{"formula": "NH2/H-terminated AlN(10-10) (one NH2 on each top-layer Al, one H on each top-layer N)", "case": "surface N atom (bonded to 3 H and Al; donating 2 H bonds to Cl, donating an H bond to N; 0.1 Å above the adsorbate-free surface's top heavy atom) beside the adsorbed product of the step N-H* + TiCl4 → N-TiCl3* + HCl, adsorption density 1.08 nm⁻²", "xc": "HSE06 ΔSCF on r²SCAN+rVV10 geometries", "remark": "its lab check passed, but had no case like this; the product may have lower forms", "N 1s core-level binding energy (CLBE, from the surface's pre-adsorption vacuum level, aligned to one measured peak) [eV]": 404.14, "N 1s relative binding energy (substrate line set to zero) [eV]": 3.20}
{"formula": "a-In–Ga–Zn–O with cation ratio In:Ga:Zn = 5:1:3", "case": "O atom (bonded to 2 In and 2 Zn; 2.90 Å from the defect) at an O vacancy holding one H (charge +1; as H on metal; the missing O was bonded to 3 In and 1 Zn; nearest metals Zn at 1.9 Å, In at 2.1 Å, In at 2.2 Å, In at 2.8 Å and Zn at 3.0 Å)", "xc": "r2SCAN meta-GGA", "remark": "such values missed their lab check; a learned potential made the glass", "NQCC C_Q for ¹⁷O [MHz]": 4.38, "η_Q": 0.82}
{"formula": "low-cristobalite SiO2(101) (single-silanol coverage: 4.9 nm⁻²)", "case": "band of the bend of OH bonded to Si (mixed with the Si-O stretch of OH bonded to Si; one mode per cell) at the reacting site before the step O-Hf(C5H5)(NMe2)(OH)* + H2O → O-Hf(C5H5)(OH)2* + HNMe2 (earlier: HfCp(NMe2)3 binds at O-H and loses NMe2 as HNMe2, then H2O replaces the grafted group's NMe2 with OH, releasing HNMe2), 1.6 nm² surface cell", "xc": "rev-vdW-DF2", "remark": "such values missed their lab check in r2SCAN+rVV10", "wave number (harmonic) [cm^-1]": 864}
{"formula": "B diffusion along the Σ17 (530)[001] symmetric tilt grain boundary in bcc Mo", "xc": "RPBE", "remark": "the same calculation in r2SCAN missed its lab check", "E_a along [001], with any defect formation energy included [eV]": 2.37, "E_a along [3-50], with any defect formation energy included [eV]": 2.44, "change in diffusion activation energy from bulk to boundary (direction of lowest activation energy) [eV]": 1.17, "segregation-corrected activation energy difference, Q_gb + E_seg − Q_bulk (easiest direction) [eV]": -1.79}
{"formula": "amorphous HfO2 with 6.7×10¹⁴ F atoms/cm²", "case": "ligand transfer F* + Ga(CH3)3 → CH3* + GaF(CH3)2, which hands CH3 to a top Hf atom (originally bonded to 5 F and 1 O), 1.19 nm² supercell", "xc": "transition-state theory on r²SCAN+rVV10", "remark": "this method missed its lab check on barriers; a higher saddle may lie on the way; a lower path may exist; one patch of a glass that a learned potential made; the barrier may be largely the molecule's release from another site; the products lie above the transition state; the saddle may be that of another motion; the surface is metastable, as it has a lower form", "log10 of the rate in s⁻¹ at which a free site reacts over the barrier with the gas at 1 Torr, 150 °C": -7.5, "log10 of the rate in s⁻¹ at which a free site reacts over the barrier with the gas at 1 Torr, 250 °C": -6.0, "log10 of the rate in s⁻¹ at which a free site reacts over the barrier with the gas at 1 Torr, 350 °C": -4.9, "log10 of the surface reaction rate constant in s⁻¹ at 150 °C, from the adsorbed state": -5.0, "log10 of the surface reaction rate constant in s⁻¹ at 250 °C, from the adsorbed state": -1.4, "log10 of the surface reaction rate constant in s⁻¹ at 350 °C, from the adsorbed state": 1.1}
{"formula": "amorphous In-Ga-Zn oxide (In:Ga:Zn = 1:1:4)", "case": "O atom (bonded to 1 Ga and 2 Zn; 3.17 Å from the defect) at an O vacancy holding one H (charge -1; as H on metal; the missing O was bonded to 2 Ga and 2 Zn; nearest metals Zn at 1.3 Å, Ga at 1.9 Å, Ga at 2.4 Å, Zn at 2.5 Å and Zn at 2.9 Å)", "xc": "HSE06 on r²SCAN geometries", "remark": "such values missed their lab check; a learned potential made the glass; metals trap two of the electrons, and in HSE06 such forms are almost never as stable as charge +1", "NQCC C_Q for ¹⁷O [MHz]": 5.64}
{"formula": "o-Hf0.5Zr0.5O2(100) on a-SiO2", "case": "Zr atom (bonded to 6 O at 2.10 to 2.30 Å and 1 Cl at 2.42 Å; bonded to the added Cl; 1.7 Å into the orthorhombic Hf0.5Zr0.5O2 from the interface) at an O vacancy with added Cl (charge 0; spin moment 1 μB; 0.6 Å into the orthorhombic Hf0.5Zr0.5O2 from the interface) in a stack", "xc": "PBEsol ΔSCF on HSE06 geometries", "remark": "atoms' shifts narrowly missed their lab check; one small model of the interface; the alloy is an ordered stand-in; the mean of any spin-split line", "Zr 3d CLS referenced to the mean line inside the orthorhombic Hf0.5Zr0.5O2 without the defect [eV]": -1.39}
{"formula": "5-layer stack of BN in Ab Ca Bc Cb Bc stacking", "case": "registry given bottom first, anions in caps", "xc": "optB86b-vdW", "remark": "not checked against measurements; this method probably binds layers somewhat too strongly", "interlayer binding energy per interface [meV/Å^2]": 25.46}
{"formula": "Ru(CO)4* dissociation into Ru(CO)3* and CO* on the Al/Ru-terminated RuAl(110) surface", "xc": "harmonic transition-state theory on r²SCAN+rVV10//rev-vdW-DF2", "remark": "the same calculation in rev-vdW-DF2 missed its lab check on barriers; a bond is so stretched that an adsorbate may be little more than its pieces; a ligand is bound by another atom than usual; the energy of spin polarization is rev-vdW-DF2's; the barrier may be far too high, as the path may not begin at the reactant's lowest pose; it probably has a faster way to split; the saddle is mainly another motion than the bond's breaking; the slab's lower magnetic state isn't used; further bonds break past the saddle", "200 °C forward rate constant, log10(k/s⁻¹)": 5.1, "300 °C forward rate constant, log10(k/s⁻¹)": 6.8, "400 °C forward rate constant, log10(k/s⁻¹)": 8.0}
{"formula": "corundum (Al2O3)", "case": "Mo substitutional on Al (MoAl), charge -1, spin 1, about C3 symmetry, nucleus: O with 3 Al at 1.80 to 1.93 Å and 1 Mo at 2.10 Å, 2.1 Å from the atom with the most spin, mean of 3 alike", "xc": "DD-PBE0 on HSE06 geometries", "¹⁷O isotropic hyperfine coupling constant [MHz]": 0.01, "anisotropic ¹⁷O hyperfine coupling constant b (A∥ = a + 2b) [MHz]": 1.64, "eQV_zz/h at the ¹⁷O nucleus [MHz]": 2.46, "N↑ − N↓ in the atom's Voronoi cell [electrons]": 0.064}
{"formula": "MFM capacitor at V = 0 (film: Pca21 Hf0.5Zr0.5O2 (001), both electrodes: TiN (111) with Ti termination)", "case": "8 cation planes thick, ordered alloy, rock-salt TiN strained to fit the film, abrupt single-domain model, polarization counted from cubic fluorite, polarized from bottom to top, with one O moved from the film's outermost layer into the electrode at the top interface, one per 79 Å², neutral cell", "xc": "LDA on r²SCAN+rVV10 geometries", "remark": "the same calculation in r2SCAN+rVV10 missed its lab check; an electrode reconstructed; the defect may be spread over several sites; the film became distorted at an interface", "energy to remove that O from the film and insert it into the electrode [eV]": 0.30}
{"formula": "gas-phase protonolysis CpRh(C2H4)2 + HBr → Rh(C2H4)2Br + CpH", "xc": "ωB97X-D3(BJ)", "d(Rh-C) for the reacting bond of reactant 1 [Å]": 2.20, "Rh–C Mayer bond order in the first reactant (reacting bond)": 1.83, "Rh Hirshfeld charge (first reactant) [e]": 0.37, "second reactant's reacting H–Br bond length [Å]": 1.42, "H–Br Mayer bond order in the second reactant (reacting bond)": 0.99}
{"formula": "bilayer of H-WSTe (Te-W-S from the bottom) on H-WSTe (S-W-Te from the bottom) sliding from AbA BcB to AbA CaC stacking", "case": "registry given bottom first, anions in caps", "xc": "DFT-LDA", "remark": "not checked against measurements", "fixed lattice constant (a = a_monolayer) [Å]": 3.300, "change in electrostatic potential difference across the slab (vacuum above minus vacuum below) [mV]": 42.1, "magnitude of ΔP_2D/2 on switching (out-of-plane dipole per unit area) [pC/m]": 0.187, "barrier height along the sliding path [meV per unit cell]": 16.00, "interlayer slip barrier per unit interface area [meV/Å^2]": 1.697, "max. interlayer shear stress [MPa]": 454}
{"formula": "initially bare Ru(10-10), after adsorbing 8.7 N per nm²", "case": "removal of one surface atom as Ru(g), 0.92 nm² cell", "xc": "RPBE//r²SCAN+rVV10", "remark": "not checked against measurements; an upper bound; its electronic state is in doubt; r2SCAN+rVV10's magnetism here may be an artefact", "lowest removal energy found among the sites, with any ligands supplied by the surface [eV]": 6.56}
{"formula": "amorphous In-Ga-O with In:Ga = 1:1", "case": "In atom (bonded to 5 O; 3.31 Å from the defect) at an O vacancy with one H 3.7 Å away (charge -1; as H on metal; the missing O was bonded to 1 In and 2 Ga; the metals nearest to the vacant site are In at 1.5 Å, In at 2.0 Å, In at 2.4 Å, In at 3.3 Å and Ga at 3.3 Å)", "xc": "LAK on r²SCAN geometries", "remark": "such values missed their lab check, which had only other elements; a learned potential made the glass; it may ionize in a larger cell; metals trap two of the electrons, and in HSE06 such forms are almost never as stable as charge +1; the sign means little, as η is near 1", "QCC C_Q for In-115 [MHz]": 91}
{"formula": "Ir(C2H4)2Cp adsorbed on Ir(111) precovered with 5.6 NH per nm²", "case": "1.61 nm² cell", "xc": "RPBE//rev-vdW-DF2", "remark": "the same calculation in rev-vdW-DF2 missed its lab check on clean surfaces; the search may have missed a lower arrangement of the layer; it binds differently on the clean surface", "ΔE_ads relative to the clean surface (positive = weaker adsorption) [eV]": -0.20}
{"formula": "Si(001)-(2×1) surface covered with adsorbed chlorine", "case": "band of the symmetric Si-Cl stretch of Cl bonded to Si (mixed with the Ge-Si stretch of Si bonded to three Cl and Ge; one mode per cell) at the reacting site after the step SiCl2(g) + Cl* → SiCl3* (at a surface Ge atom next to Ge), 2.4 nm² surface cell", "xc": "GGA-PBEsol", "remark": "not checked against measurements; the product may have lower forms; rough, from few k-points", "IR intensity per cell summed over both in-plane directions [km/mol]": 120}
{"formula": "wurtzite ZnO", "sg": "P63mc, #186", "case": "pair made of a S substitutional on O and a Cu substitutional on Zn (SO–CuZn), charge-state-specific ground-state geometry", "xc": "r2SCAN meta-GGA", "remark": "not checked against measurements", "relaxation volume of the defect with charge 0 [Å^3]": 10.9, "rate of change of formation energy with (001) in-plane biaxial tensile strain at charge 0 [meV/%]": -118, "lowest slope of formation energy vs. tensile strain among defect orientations, uniaxial stress along [100], charge 0 [meV/%]": -54, "highest slope of formation energy vs. tensile strain among defect orientations, uniaxial stress along [100], charge 0 [meV/%]": -19}
{"formula": "Si–O scission (cluster: Si(CH3)F2-OSiH3, model for: low-k OSG, etchant: aq. OH⁻)", "case": "extra explicit waters: 3, etchant: 1 M, mechanism: associative", "xc": "DLPNO-CCSD(T)/CBS//B3LYP-D4 plus ωB97M-V/SMD solvation", "remark": "this method missed its lab check; the change with temperature is unreliable", "log10 of the reaction rate per bond in 1/s from the Eyring equation at 80 °C with 1 M etchant": 4.5}
{"formula": "monoclinic-phase ZrO2(-111) without adsorbates", "case": "one impact of a neutral 25 eV Ar atom, θ = 0°, aim point 0.1 Å from the topmost Zr atom, impact parameters 1.71 Å to O at the top and 0.10 Å to Zr at 0.9 Å below the top, T = 0 K, depth positive below the host's topmost atom and negative above", "xc": "r²SCAN molecular dynamics", "remark": "one trajectory, not a mean", "kinetic energy of the projectile at t = 1.2 fs [eV]": 25.02, "kinetic energy of the projectile at t = 7.1 fs [eV]": 25.03, "kinetic energy of the projectile at t = 13 fs [eV]": 24.94, "kinetic energy of the projectile at t = 18.9 fs [eV]": 23.96, "kinetic energy of the projectile at t = 24.9 fs [eV]": 16.99, "kinetic energy of the projectile at t = 30.2 fs [eV]": 2.22}
{"formula": "diamond (C)", "case": "Fe at a substitutional site (FeC), charge-state-specific ground-state geometry", "xc": "HSE06 hybrid DFT", "remark": "it may have changed its form", "ε(0/-1) − E_VBM for the lowest-energy orientation under [110] uniaxial stress at +1% strain [eV]": 3.800}
{"formula": "amorphous InGaZnO4 (cooled at 3 K/ps)", "case": "Ga atom (bonded to 5 O; to 4 O without the defect; 3.17 Å from the defect) at an O vacancy (charge +2; the missing O was bonded to 1 Ga and 2 Zn; nearest metals Zn at 2.1 Å, Ga at 2.1 Å, Zn at 2.9 Å, In at 2.9 Å and Ga at 3.1 Å)", "xc": "LAK on r²SCAN geometries", "remark": "such values missed their lab check; a learned potential made the glass; includes a lasting rearrangement of the glass", "C_Q (e²qQ/h) of ⁷¹Ga [MHz]": 19.5}
{"formula": "an N dangling bond (backed by two Si) near the interface of Si3N4 on GaN(1-100)", "case": "1.5 Å into the amorphous Si3N4 from interface 1, Fermi level at the VBM of GaN, against H2 molecules", "xc": "HISS", "remark": "one site in one model; not checked against measurements", "defect formation energy at charge +1, measured from the H-passivated configuration of the site [eV]": 0.33, "defect formation energy at charge 0, measured from the H-passivated configuration of the site [eV]": 2.19, "defect formation energy at charge -1, measured from the H-passivated configuration of the site [eV]": 4.89}
{"formula": "non-crystalline La2O3", "case": "reaction La-O + H2 → La-H + H-O of one molecule with one La-O bond, pristine state, typical 2.31 Å bond, attacked La [5 O], leaving O [4 La, 98°, 103° and 124° to the bond]", "xc": "r²SCAN+rVV10", "remark": "a learned potential made the glass", "Bader effective charge of the La being attacked [e]": 2.01, "leaving O Bader charge [e]": -1.38}
{"formula": "grain boundary diffusion of Pt along the Σ5 (310)[001] symmetric tilt grain boundary in fcc Rh", "xc": "GGA-PBEsol", "remark": "the same calculation in r2SCAN missed its lab check", "E_a along [1-30], with any defect formation energy included [eV]": 1.78}
{"formula": "near-interface V_Ge in a SiO2/Si0.75Ge0.25(001) stack (Si0.75Ge0.25 strained to the Si lattice)", "case": "distance into Si0.75Ge0.25 from interface 2: 4.7 Å, first coordination shell of 1 Ge and 3 Si", "xc": "r2SCAN meta-GGA", "remark": "one site in one model; a nearby site is lower; a lower state of another sort isn't counted; the same calculation in HSE06 missed its lab check", "U_eff = E(q+1) + E(q−1) − 2E(q) at q = +1 [eV]": 0.33}
{"formula": "β-Si3N4(0001) (NH2: 6.0 nm⁻², NH: 6.0 nm⁻²)", "case": "band of the antisymmetric N-H stretch of NH2 bonded to Hf (the lower in wavenumber of 2 such; one mode per cell) at the reacting site after the step N-HfCl2(NH2)* + NH3 → N-HfCl(NH2)2* + HCl (earlier: HfCl4 binds at N-H and loses Cl as HCl, then NH3 replaces the grafted group's Cl with NH2, releasing HCl), 1.5 nm² surface cell", "xc": "rev-vdW-DF2", "remark": "the product may have lower forms", "d_avg of the bonds involved in the stretching mode [Å]": 1.028}
{"formula": "amorphous Ga2O3 (a-Ga2O3)", "case": "O atom (neighbours Ga at 1.85 Å (which has 4 O), Ga at 1.88 Å (4 O), Ga at 1.98 Å (4 O); 5.57 Å from the defect) at an O vacancy (charge +1; the missing O was bonded to 3 Ga; nearest metals Ga at 1.9 Å, Ga at 2.2 Å, Ga at 3.1 Å, Ga at 3.1 Å and Ga at 3.2 Å)", "xc": "HSE06 on r²SCAN geometries", "remark": "not checked against measurements; a learned potential made the glass; this form is never the stable one in HSE06", "contact hyperfine parameter for O-17 [MHz]": -154, "¹⁷O hyperfine tensor eigenvalue closest to zero [MHz]": -140, "principal ¹⁷O HFCC (middle in magnitude) [MHz]": -140, "largest-magnitude ¹⁷O A-tensor principal component [MHz]": -184}
{"formula": "first transition state in the aqueous cleavage of the Si-Si bond of Si(OH)F-Si on an edge of a ten-atom cage cut from silicon and capped with H, as on a (100) face (a cluster model of silicon) by NH2O⁻", "case": "3 further explicit waters, etchant at 1 mol/L, associative path; at this point: Si-O forms and H transfer", "xc": "ωB97M-V/SMD//B3LYP-D4", "Wiberg bond index of the Si–Si bond to the leaving group": 0.87, "q_IAO(central Si) [e]": 1.16, "leaving-silicon IAO charge [e]": -0.03, "Wiberg bond order (WBO) of the forming silicon–oxygen bond": 0.38}
{"formula": "pristine TiN (100) facet", "case": "surface Ti atom (bonded to 5 N and H, and to B of the adsorbate; 0.1 Å below the adsorbate-free surface's top heavy atom) beside the adsorbed product of the step BH3 → BH2* + H*, adsorption density 0.86 nm⁻²", "xc": "r²SCAN ΔSCF on r²SCAN+rVV10 geometries", "remark": "its lab check passed, but had no case like this; the product may have lower forms", "Ti 2p3/2 relative binding energy (substrate line set to zero) [eV]": 0.14, "initial-state contribution to the substrate-referenced titanium 2p3/2 binding-energy shift [eV]": 0.26, "final-state contribution to the Ti 2p3/2 core-level shift relative to the substrate peak [eV]": -0.12}
{"formula": "non-crystalline Nb2O5", "case": "reaction Nb-O + HF → Nb-F + H-O of one molecule with one Nb-O bond, after reaction at a typical 1.83 Å bond between the Nb under attack (5 O neighbors) and the leaving O (2 Nb neighbors, bond angle 136°)", "xc": "r²SCAN+rVV10", "remark": "a learned potential made the glass; other bonds change too; the attacked bond doesn't fully break", "Bader effective charge of the Nb being attacked [e]": 2.85, "leaving O Bader charge [e]": -1.28, "Bader charge of the fluorine from the molecule [e]": -0.72, "Bader charge of the transferred hydrogen [e]": 0.68}
{"formula": "the reaction CH3CH(C)NCHCNC(CH)CH2* → CH3CH(C)NCHCNCCH2* + CH* on Ni(111)", "xc": "rev-vdW-DF2", "breaking C–C bond length in the transition state [Å]": 1.93, "ν_imag of the transition state (magnitude, slab frozen) [cm^-1]": 337, "Bader charge on the adsorbate in the transition state (net) [e]": -1.50, "zero-point energy contribution to the forward activation barrier [eV]": -0.04}